MnTa4S8 (P63/mmc): theory against experiment

Band gap. Calculations give 0.00 eV with DFT-PBE, 0.00 eV with DFT-r2SCAN, 0.00 eV with DFT-HSE06 and 0.00 eV with r2SCAN+rVV10. Measurements give 0 eV (metallic, no gap).